According to rev-vdW-DF2//r2SCAN+rVV10, the reaction MoOCl4 → MoOCl3* + Cl* at a full inhibitor layer of 3-hexyne (bound by hexyne → C6H9* + ½ H2; 2.8 per nm²), less one molecule per cell, on clean TiN(100) (1.78 nm² periodic slab model) (remark: not checked against measurements; its electronic state is in doubt) has a transition-state energy (relative to the separated reactants) of -3.80 eV, an activation barrier (from the adsorbed state) of 0.56 eV, a shift of the transition-state energy by the inhibitor (inhibited less uninhibited surface, each at its best site) of 0.67 eV and a reaction energy (from the separated reactants to the adsorbed products) of -3.98 eV.
According to transition-state theory on optB88-vdW//r2SCAN+rVV10, the reaction [C8H17S]* + RuO4 → [C8H17S]ORuO3* at a full inhibitor layer of 1-octanethiol (bound by OctSH → C8H17S* + ½ H2; 5.7 per nm²) on clean Ru(0001) surface (cell footprint 1.57 nm², gas pressure set to 10 Pa) (remark: not checked against measurements; from a constrained structure, not a true saddle; other bonds change too; the adsorbed precursor is ionized, so this holds only at about one per cell; the top may be a constrained point on the way into the layer; with estimated vibrations) has a log10 of the net rate per site in s⁻¹, ignoring competing reactions (150 °C) of -6.1, a log10 of the net rate per site in s⁻¹, ignoring competing reactions (250 °C) of -4.8 and a log10 of the net rate per site in s⁻¹, ignoring competing reactions (350 °C) of -3.9.
According to transition-state theory on r2SCAN+rVV10, the reaction Mo(CO)6 → Mo(CO)5* + CO on monoclinic HfO2(-111) chlorinated to 2.3 Cl/nm² at terminal sites and 6.9 Cl/nm² at bridging sites (cell footprint 1.31 nm², gas pressure set to 10 Pa) (remark: not checked against measurements; includes the strain of a crowded layer) has a Arrhenius activation energy of desorption of the gaseous product (250 °C) of 0.07 eV, a log10 of the prefactor of desorption of the gaseous product in s⁻¹ (250 °C) of 13.6 and a log10 of the rate constant of desorption of the gaseous product in s⁻¹ (250 °C) of 12.9.
According to optB88-vdW//r2SCAN+rVV10, the reaction C6H5* + H2 → C6H6 + H* at a full inhibitor layer of C6H6 (bound by C6H6 → C6H5* + ½ H2; 2.7 per nm²) on bare W(110) (1.48 nm² cell) (remark: r2SCAN+rVV10 missed its lab check on layers' densities and losses) has a reaction energy (from the separated reactants to the adsorbed products) of -0.92 eV, a reaction energy (from the separated reactants to the separated products) of 1.03 eV and a desorption energy of the gaseous product of 1.95 eV.
According to transition-state theory on rev-vdW-DF2//r2SCAN+rVV10, bis(cyclopentadienyl)nickel adsorbed on a full inhibitor layer of (dimethylamino)trimethylsilane (bound by SiMe3(NMe2) + H* → SiC3H9* + C2H7N; 0.7 per nm²) on methylated amorphous SiO2 with 2.8 Si-CH3/nm² and 1.4 OH/nm² (model of SiOCH) (1.45 nm² periodic slab model) (remark: not checked against measurements; one patch of a glass that a learned potential made; the slab may have a lower form; with estimated vibrations) has a Arrhenius activation energy of molecular desorption (250 °C) of 0.42 eV, a log10 of the rate constant of molecular desorption in s⁻¹ (150 °C) of 11.2, a log10 of the rate constant of molecular desorption in s⁻¹ (250 °C) of 12.2 and a log10 of the rate constant of molecular desorption in s⁻¹ (350 °C) of 12.8.
At the r2SCAN+rVV10 level, bis(ethylcyclopentadienyl)ruthenium adsorbed on a full inhibitor layer of imidazole (bound by imidazole → C3H3N2* + ½ H2; 6.1 per nm²) on clean Cu(111) surface (1.48 nm² periodic slab model) (remark: not checked against measurements) shows a molecular adsorption energy (negative if bound) of -0.68 eV.